V_O+H+F near the interface of amorphous Al2O3 on amorphous InGaZnO4, d_int = 0.4 Å (in a-Al2O3, from interface #2)
functional: DFT-HSE06
remark: one site in one model; includes a wider rearrangement of the stack; an unsure charge correction; a lower structure may be missing; not checked against measurements
binding energy (positive if bound) relative to a free H atom and a free F atom (charge +2 before and after): 7.90 eV
binding energy (positive if bound) relative to a free H atom and a free F atom (Fermi level at the VBM of amorphous InGaZnO4): 7.90 eV
binding energy (positive if bound) relative to a free H atom and a free F atom (Fermi level at mid-gap of amorphous InGaZnO4): 7.90 eV
binding energy (positive if bound) relative to a free H atom and a free F atom (Fermi level at the CBM of amorphous InGaZnO4): 7.90 eV

O vacancy with added H and F near the a-SiO2/a-InGaZnO4 interface (model 2), d_int = 0.5 Å (in a-InGaZnO4, from interface #1)
functional: DFT-HSE06
remark: one site in one model; includes a wider rearrangement of the stack; a lower structure may be missing; not checked against measurements
binding energy (positive if bound) relative to a free H atom and a free F atom (charge +2 before and after): 8.43 eV
binding energy (positive if bound) relative to a free H atom and a free F atom (Fermi level at the VBM of amorphous InGaZnO4): 8.43 eV
binding energy (positive if bound) relative to a free H atom and a free F atom (Fermi level at mid-gap of amorphous InGaZnO4): 8.43 eV
binding energy (positive if bound) relative to a free H atom and a free F atom (Fermi level at the CBM of amorphous InGaZnO4): 8.43 eV